Computed values

[MS-PBEl] Ba2TaGeO6 (P4/mmm): N(E) within ~0.2 eV of EF = 0.073 states/eV per atom
[vdW-DF-cx+SOC] U3Os2NiAl3 (P-62m): N(E) within ~0.2 eV of EF = 1.824 states/eV per atom, max. atomic spin moment ms = 1.054 μB, largest single-atom μ_orb (magnitude) = 1.394 μB
[mBEEF] Y3Ni4Zn2 (C2/m), lattice fixed to that of Sc3Ni4Zn2: N(E) within ~0.2 eV of EF = 0.463 states/eV per atom
[r2SCAN] HfTa2C (Cmmm), +3% axial strain along [100] at fixed cross-section: N(E) within ~0.2 eV of EF = 0.496 states/eV per atom, mean Fermi speed = 4.590 10⁵ m/s, strain energy per atom = 15.00 meV per atom, uniaxial stress (tension positive) = 9.714 GPa